First-principles data

According to r²SCAN, Ni8Ge2Sb (space group C2/m) has a volume of 12.0 Å³/atom.

According to r²SCAN, Ca4Ni2Zn3 (space group C2/m) has a volume of 22.5 Å³/atom.

According to r²SCAN, Pd13V3 (space group Amm2) has a volume of 14.7 Å³/atom.

At the r²SCAN+U level, V3O4F2 (space group C2/m) shows a volume of 10.7 Å³/atom.

At the r²SCAN+U level, MnBi2F8 (space group C2/m) shows a volume of 12.3 Å³/atom.

According to r²SCAN, La2CoCu (space group Amm2) has a volume of 24.0 Å³/atom.

According to r²SCAN, Ca2B3O8H4Cl (space group P21/c) has a volume of 10.0 Å³/atom.

At the r²SCAN level, In8Ag4Sr (space group I4/mmm) shows a volume of 23.0 Å³/atom.

According to r²SCAN+rVV10, Cs2PdWSe4 (space group Fddd) has a volume of 32.2 Å³/atom.

At the r²SCAN level, Pd5HfSi (space group P4/mmm) shows a volume of 15.5 Å³/atom.

At the r²SCAN level, InPdRhTi (space group I-4m2) shows a volume of 15.8 Å³/atom.

According to r²SCAN+rVV10, HgY2S4 (space group Fd-3m) has a volume of 25.2 Å³/atom.